| Compound | Symmetry | System | Functional | Remark | Result |
|---|---|---|---|---|---|
| Al<sub>2</sub>AsSb(11-20) surface | P3m1, #156 | 4.2 Å film | HSE06@PBE | - | calculated energy band gap 2.33 eV |
| orthorhombic antimony selenide | - | neutral antimony vacancy (6-fold site), 40-atom cell, Sb-rich | vdW-DF-cx | doubtful: it includes the strain energy of another functional's geometry | energy of formation 2.71 eV |
| GeO<sub>4</sub>Si(1 0 0) surface | Cmmm, #65 | 9.2 Å film | GGA-PBE | - | EA 5.58 eV |
| AlNiRuTi(1 1 0) surface | P4mm, #99 | 6.4 Å film | r²SCAN | - | DOS within ~0.2 eV of E<sub>F</sub> 0.444 states/eV per atom |